According to r2SCAN+rVV10 and r2SCAN, AgCd₂AlTe₄ (No. 121) has a hole polaron mass of 0.60 m_e.
According to DFT (r2SCAN), rhombohedral LaGaO3 (R-3c) has a hole polaron mass of 4.4 m_e.
At the r2SCAN+rVV10 and r2SCAN level, CdZn₂Te₃ (No. 9) shows a hole polaron mass of 0.57 m_e.
At the DFT (r2SCAN) level, SrMg₂O₃ (No. 71) shows a hole polaron mass of 3.2 m_e.
At the r2SCAN+rVV10 and r2SCAN level, Ca3Se2S (Immm) shows a hole polaron mass of 0.88 m_e.
According to r2SCAN+rVV10 and r2SCAN, ZnInGaTe3S (P1) has a hole polaron mass of 0.49 m_e.
At the r2SCAN+rVV10 and r2SCAN level, MgGa₂Te₄ (No. 82) shows a hole polaron mass of 0.93 m_e.
According to r2SCAN+rVV10 and r2SCAN, AlAsO3 (R-3) has a hole polaron mass of 2.1 m_e.